Simulation summary

V3Se4 (space group C2/m); r²SCAN+rVV10; ΔHf -1.05 eV per atom
Ti3MnB4 (space group Pm), no spin; r2SCAN meta-GGA; bulk modulus 235 GPa
TiTaO₄ (titanium tantalum oxide) (space group I4₁md, tetragonal); r²SCAN+U; largest local moment 0.68 Bohr magnetons; magnetization 0.00 T; FM stabilisation energy against the most favourable competing order -2 meV per magnetic atom
beta-Ti₃Au (space group Pm3̄n, cubic), (210) face; r2SCAN meta-GGA; WF 3.87 eV
CuMg2InSe4 (space group I-42m); r²SCAN+rVV10; mean atomic volume 25.1 Å³/atom
chalcopyrite MgSnAs₂ (space group I4̄2d, tetragonal); the RPA on a reaction (on r²SCAN's orbitals, with some energies from r²SCAN) (remark: with the correction of another form of a product); RPA reaction energy for release of solid As 0.26 eV per As atom
BaSrMgTeO₆ (space group F4̄3m, cubic); r2SCAN meta-GGA; mean atomic volume 12.9 Å³/atom
ordered ZnSnSb₀.₅P₁.₅ (space group C2, monoclinic), (001) face; r2SCAN meta-GGA; surface energy 0.65 J m-2
TiTaSi (space group Fmmm), (011) surface; r2SCAN meta-GGA; surface energy 2.60 J m-2
ZrRhSb (space group F-43m); r²SCAN+rVV10; theoretical density 8.48 g cm⁻³; energy relative to competing phases -296 meV/atom; E_coh 6.00 eV per atom
sillenite-type Bi₁₂TiO₂₀, (310) face; r2SCAN meta-GGA; ionization potential 5.26 eV
Bi₂FeGaO₆ (bismuth iron gallium oxide) (space group P1, triclinic); r²SCAN+U; bulk modulus 82 GPa
Co-Pd compound Co₄Pd₃ (space group I4/mmm, tetragonal), (107) face; r2SCAN meta-GGA; WF 4.82 eV
osarsite (OsAsS); HSE06 hybrid DFT; computed smallest valence-to-conduction band separation at the same k-point 2.16 eV
BaZn2O3 (space group Immm), no spin; r2SCAN meta-GGA; computed band gap 2.11 eV
Al(IO₃)₃ (aluminium iodate) (space group P6₃, hexagonal); r2SCAN meta-GGA; bulk modulus 40 GPa